Simulation summary

crystal; system; method; remark; result
otherwise H-saturated Si(001)(2×1); "reaction Ge2H5* → GeH* + GeH4(g) (elimination from an adsorbed fragment; the group's GeH3 leaves with one of its own H atoms) at the two atoms of one dimer (Si-Ge2H5 and Si-H), 2.36 nm² cell"; RPBE//r2SCAN+rVV10; "not checked against measurements; the saddle covers only part of the step"; energy barrier from a local minimum to a saddle point, largest along the path 1.55 eV
α-cristobalite SiO2(101) with a single-silanol density of 4.9 nm⁻²; "reaction O-AlMeCl* + H → O-AlMe* + HCl (ligand's removal by a hydrogen atom; following O-H* + AlMe2Cl → O-AlMeCl* + CH4; the grafted Al is bonded to one O and one OH of the surface), 1.63 nm² cell"; HSE06-D3(BJ)//r2SCAN+rVV10; not checked against measurements; "intrinsic activation energy (adsorbed state to transition state) 1.10 eV; transition-state energy relative to the separated reactants 1.06 eV; E_a,rev (from adsorbed products) 0.35 eV; largest energy rise from any state to any later state along the reaction coordinate, including product desorption 1.10 eV"
amorphous InGaZnO4; reaction Zn-O + CH3OH → Zn-OCH3 + H-O of one molecule with one Zn-O bond, at the bond with the lowest transition state found; r2SCAN+rVV10; "barely checked against measurements; a learned potential made the glass; probably about 0.2 eV too low, to judge by coupled cluster on molecules; the search is unsure in glasses with a metal; the molecule may have easier ways to react; a higher saddle may lie on the way; includes the molecule's move from another atom, where it may react more easily"; energy barrier relative to the most stable pre-reaction complex at the bond 0.01 eV
a-Si3N4 with 4.3 NH2/nm² and 4.3 NH/nm²; "etch step (*N)SiF3 + HCl(g) → *NH + SiClF3(g) (HCl breaking the last Si-N back bond; once the site has reacted with 2 HF), at the Si that starts bonded to F at 1.57, F at 1.58, F at 1.59 and N at 1.68 Å, whose 1.68 Å bond breaks, 1.16 nm² cell"; rev-vdW-DF2//r2SCAN+rVV10; "r2SCAN+rVV10 missed its lab check on barriers; a higher saddle may lie on the way; a proton is already shared or passed in the adsorbed state; its edge-sharing tetrahedra may be unusually reactive; one patch of a glass that a learned potential made; one site of one small amorphous model; the reference surface relaxed to a lower form; the surface is metastable, as it has a lower form"; barrier height ΔE‡ above the adsorbed pre-reaction complex 3.10 eV
H-terminated Ge(100)-(2×1) (one H per dimer atom); etch step (*Ge)2(*GeH)GeBr + H2O(g) → (*Ge)2GeBr(OH) + *GeH2 (H2O breaking the Ge-Ge dimer bond), 1.28 nm² cell; RPBE//r2SCAN+rVV10; r2SCAN+rVV10 missed its lab check on barriers; "barrier height ΔE‡ above the adsorbed pre-reaction complex 1.51 eV; transition-state energy relative to the separated reactants 1.55 eV; activation energy of the reverse reaction 0.92 eV; overall reaction barrier, taken as the greatest climb from any state to one after it 1.55 eV"
otherwise H-saturated Ge(001)(2×1); reaction F* + H* → HF(g) (recombinative desorption) at facing atoms of two dimer rows (Ge-F and Sn-H), 2.56 nm² cell; HSE06-D3(BJ)//r2SCAN+rVV10; "r2SCAN+rVV10 missed its lab check on barriers; a state with two lone dangling bonds may have a lower, spin-polarized form"; "activation energy E_a 1.92 eV; activation energy of the reverse reaction starting from the adsorbed products 0.61 eV; overall barrier height, largest energy difference between any state and a later, higher one, counting desorption 1.92 eV"
GaN(10-10), with one F on each top Ga and one H on each top N; etch step *GaF + *NH + HF(g) + H2O(g) → *GaF-F + *NH-H + H2O(g) (HF splitting its H-F bond over GaF and NH, with H2O as the proton's relay), 0.99 nm² cell; rev-vdW-DF2//r2SCAN+rVV10; "not checked against measurements; a higher saddle may lie on the way; the saddle covers only a later part of the step"; "barrier height ΔE‡ above the adsorbed pre-reaction complex 1.75 eV; transition-state energy relative to the separated reactants 0.51 eV; overall activation barrier including desorption (largest uphill energy difference from any state to a later one) 2.12 eV"
clean AlN(000-1) with a 2×2 Al-adatom reconstruction; "reaction N2H4(g) → NH2* + NH2* (dissociative adsorption; NH2 goes to the Al adatom and NH2 to the N rest atom) at an adatom and the nearest rest atom (bare Al and bare N), 1.00 nm² cell"; RPBE//r2SCAN+rVV10; r2SCAN+rVV10 missed its lab check on barriers; "ΔE‡ (from the adsorbed state) 1.17 eV; transition-state energy relative to the separated reactants -0.37 eV; reverse reaction barrier 2.14 eV"
clean ZnO(10-10) (wurtzite); "reaction WF5* → WF4* + F* (further dissociation; following WF6 → WF5* + F*; the grafted W is bonded to one O of the surface), 1.34 nm² cell"; rev-vdW-DF2//r2SCAN+rVV10; not checked against measurements; "energy barrier from a local minimum to a saddle point, largest along the path 0.54 eV; backward barrier from an intermediate 0.41 eV"
monolayer MoS2, with one top S in 16 missing; etch step PF3(g) → F (on 2 Mo) + PF2 (near the surface, with no covalent bond to it) (PF3 breaking its P-F bond), 1.40 nm² cell; HSE06-D3(BJ)//r2SCAN+rVV10; not checked against measurements; "barrier height ΔE‡ above the adsorbed pre-reaction complex 1.68 eV; transition-state energy relative to the separated reactants 1.36 eV; activation energy of the reverse reaction 0.45 eV; overall reaction barrier, taken as the greatest climb from any state to one after it 1.68 eV"
LiF (100); ligand transfer F* + Zn(C2H5)2 → C2H5* + ZnF(C2H5), which hands C2H5 to a top Li atom (originally bonded to 5 F), 1.18 nm² cell; RPBE//r2SCAN+rVV10; "r2SCAN+rVV10 missed its lab check on barriers; no saddle was found"; barrier height measured from the adsorbed state 2.25 eV
clean InP(110); "reaction SbH3(g) → SbH2* + H* (dissociative adsorption; SbH2 goes to the In atom and H to the P atom) at two bonded surface atoms (bare In and bare P), 1.47 nm² cell"; HSE06-D3(BJ)//r2SCAN+rVV10; r2SCAN+rVV10 missed its lab check on barriers; "intrinsic activation energy (adsorbed state to transition state) 1.02 eV; transition-state energy relative to the separated reactants 0.15 eV; reverse barrier height 1.58 eV"